Formula, Space group, System, Method, Result
CaS2, C2/c, -, B3PW91, theoretical lowest direct band-gap energy E_dir 2.778 eV
Ca4SnGeTe6, C2/m, -, r²SCAN, E_form -1.3 eV per atom
Co2NiGe3, P4/mmm, -, TM, magnetization M 0.3 μ_B/atom
Y2SnC, No. 194, -2.4% uniaxial strain parallel to [11-20], r²SCAN, average DOS within approximately ±0.2 eV of the Fermi level 0.333 states/eV per atom; strain energy 6.104 meV atom⁻¹; uniaxial normal stress (compression negative) -3.568 GPa